| compound | system | method | remark | O 1s chemical shift referenced to the oxygen atom bonded to 2 H in the free H2O molecule [eV] |
|---|---|---|---|---|
| amorphous InGaZnO4 with 6.9 OH per nm² | O atom (in C2H7InNO; bonded to H and In; accepting an H bond from O, donating an H bond to O) of the adsorbed product of the step O-In(NMe2)2* + H2O → O-In(NMe2)(OH)* + HNMe2 (earlier: In(NMe2)3 monomer binds at O-H and loses NMe2 as HNMe2), coverage 0.86 per nm² | HSE06 ΔSCF on r²SCAN+rVV10 geometries | not checked against measurements; one small patch, and a learned potential made the glass; the surface is metastable, as it has a lower form; the product may have lower forms | -3.56 |